Relaxed structures from a DFT study of the reaction CoH(PF3)4* → Co(PF3)4* + H* on Co/Si-terminated CoSi(100) precovered with 12.8 Si per nm²

They can include metastable forms and reference structures, such as a clean host or a free molecule. Learned potentials proposed many of the starting structures, and made any amorphous part.

A slab (Co64Si84), relaxed in rev-vdW-DF2 with the first 64 atoms held:
148
Lattice="12.4992 0 0 0 12.4992 0 0 0 30" pbc="T T F"
Co 0 2.219 6
Co 6.25 2.219 6
Co 3.125 5.344 6
Co 9.374 5.344 6
Co 0 8.469 6
Co 6.25 8.469 6
Co 3.125 11.594 6
Co 9.374 11.594 6
Si 0.983 0 6.055
Si 7.232 0 6.055
Si 4.107 3.125 6.055
Si 10.357 3.125 6.055
Si 0.983 6.25 6.055
Si 7.232 6.25 6.055
Si 4.107 9.374 6.055
Si 10.357 9.374 6.055
Si 4.687 0.58 6.874
Si 10.937 0.58 6.874
Co 2.468 1.562 6.929
Co 8.718 1.562 6.929
Si 1.562 3.704 6.874
Si 7.812 3.704 6.874
Co 5.593 4.687 6.929
Co 11.842 4.687 6.929
Si 4.687 6.829 6.874
Si 10.937 6.829 6.874
Co 2.468 7.812 6.929
Co 8.718 7.812 6.929
Si 1.562 9.954 6.874
Si 7.812 9.954 6.874
Co 5.593 10.937 6.929
Co 11.842 10.937 6.929
Co 4.687 2.468 8.21
Co 10.937 2.468 8.21
Co 1.562 5.593 8.21
Co 7.812 5.593 8.21
Co 4.687 8.718 8.21
Co 10.937 8.718 8.21
Co 1.562 11.842 8.21
Co 7.812 11.842 8.21
Si 0.58 1.562 8.264
Si 6.829 1.562 8.264
Si 3.704 4.687 8.264
Si 9.954 4.687 8.264
Si 0.58 7.812 8.264
Si 6.829 7.812 8.264
Si 3.704 10.937 8.264
Si 9.954 10.937 8.264
Co 5.344 0 9.139
Co 11.594 0 9.139
Si 3.125 0.983 9.084
Si 9.374 0.983 9.084
Co 2.219 3.125 9.139
Co 8.469 3.125 9.139
Si 0 4.107 9.084
Si 6.25 4.107 9.084
Co 5.344 6.25 9.139
Co 11.594 6.25 9.139
Si 3.125 7.232 9.084
Si 9.374 7.232 9.084
Co 2.219 9.374 9.139
Co 8.469 9.374 9.139
Si 0 10.357 9.084
Si 6.25 10.357 9.084
Co 0.019 2.216 10.42
Co 6.249 2.221 10.403
Co 3.114 5.328 10.429
Co 9.392 5.348 10.435
Co 0.02 8.466 10.419
Co 6.249 8.472 10.403
Co 3.115 11.578 10.429
Co 9.391 11.598 10.436
Si 4.097 3.141 10.472
Si 10.37 3.149 10.483
Si 0.973 6.223 10.514
Si 7.245 6.245 10.487
Si 4.098 9.391 10.47
Si 10.37 9.398 10.485
Si 0.973 12.474 10.514
Si 7.245 12.494 10.486
Si 4.685 0.559 11.261
Si 10.952 0.57 11.313
Co 2.463 1.528 11.337
Co 8.73 1.577 11.31
Si 1.572 3.686 11.313
Si 7.808 3.738 11.277
Co 5.602 4.693 11.343
Si 4.686 6.807 11.26
Si 10.952 6.818 11.312
Co 2.463 7.777 11.337
Co 8.73 7.824 11.309
Si 1.575 9.934 11.312
Si 7.81 9.986 11.278
Co 5.602 10.943 11.343
Co 11.841 4.697 11.406
Co 11.84 10.947 11.41
Si 6.843 1.591 12.645
Co 4.694 2.423 12.572
Co 10.95 2.455 12.591
Si 6.844 7.842 12.647
Co 4.694 8.671 12.567
Co 10.953 8.7 12.589
Co 1.553 5.525 12.721
Co 7.873 5.616 12.691
Co 1.556 11.774 12.717
Co 7.87 11.864 12.688
Si 0.58 1.582 12.756
Si 3.74 4.659 12.829
Si 0.583 7.827 12.754
Si 3.741 10.909 12.828
Si 9.996 4.693 12.877
Si 9.996 10.945 12.887
Co 5.396 0.008 13.522
Si 3.163 0.84 13.452
Si 9.373 1.008 13.469
Co 2.258 3.024 13.501
Co 8.377 3.135 13.464
Si 6.192 4.016 13.53
Co 5.396 6.26 13.524
Si 3.163 7.088 13.452
Si 9.376 7.26 13.471
Co 2.264 9.272 13.501
Co 8.379 9.386 13.465
Si 6.19 10.263 13.532
Si 12.459 3.929 13.621
Si 12.472 10.18 13.603
Co 11.593 0.036 13.743
Co 11.594 6.276 13.741
Si 4.951 1.902 14.908
Si 1.177 6.245 14.948
Si 4.951 8.161 14.904
Si 1.176 12.494 14.942
Si 7.108 0.074 14.974
Si 7.109 6.323 14.973
Si 8.467 4.408 15.298
Si 8.47 10.661 15.298
Si 1.64 3.903 15.501
Si 1.652 10.158 15.506
Si 10.804 1.297 15.584
Si 8.472 1.985 15.597
Si 10.789 7.517 15.601
Si 8.467 8.235 15.595
Si 2.656 1.786 15.708
Si 10.689 5.184 15.662
Si 2.658 8.039 15.712
Si 10.678 11.46 15.68
Si 11.95 9.558 16.038
Si 11.964 3.307 16.146
